We ran r2SCAN+rVV10 on the reaction HfCl4 → HfCl3* + Cl* at a full inhibitor layer of (dimethylamino)trimethylsilane (bound by SiMe3(NMe2) → SiC5H14N* + ½ H2; 2.0 per nm²), less one molecule per cell, on bare (111) face of rhodium (surface cell area 0.99 nm²) (remark: r2SCAN+rVV10's magnetism here may be an artefact) and found that its partial charge of the reacting Hf atom at the transition state from Bader analysis is 2.16 e and its partial charge of the reacting Cl atom at the transition state from Bader analysis is -0.49 e.
When the reaction Hf(NMe2)4 → Hf(NMe2)3* + NMe2* (Hf(NMe2)4 = tetrakis(dimethylamido)hafnium) at a full inhibitor layer of 1,2-ethanedithiol (bound by ethanedithiol → C2H5S2* + ½ H2; 3.2 per nm²), less one molecule per cell, on bare (0001) face of ruthenium (surface cell area 1.57 nm²) is calculated with r2SCAN+rVV10 (remark: an unconfirmed saddle; the inhibitors move aside, over an unknown barrier), the partial charge of the reacting Hf atom at the transition state from Bader analysis is 2.36 e and the partial charge of the reacting N atom at the transition state from Bader analysis is -1.09 e.
We ran r2SCAN+rVV10 on the reaction HfCl4 → HfCl3* + Cl* on bare tetragonal W2N(001), of the β-Mo2N type (1.46 nm² cell) (remark: the slab has a lower form) and found that its partial charge of the reacting Hf atom at the transition state from Bader analysis is 1.71 e and its partial charge of the reacting Cl atom at the transition state from Bader analysis is -0.65 e.
We ran r2SCAN+rVV10 on the reaction HfCl4 → HfCl3* + Cl* at a full inhibitor layer of 1,3-diisopropylimidazol-2-ylidene (bound by IiPr → IiPr*; 1.3 per nm²) on bare (111) face of copper (surface cell area 1.48 nm²) and found that its partial charge of the reacting Hf atom at the transition state from Bader analysis is 2.17 e and its partial charge of the reacting Cl atom at the transition state from Bader analysis is -0.62 e.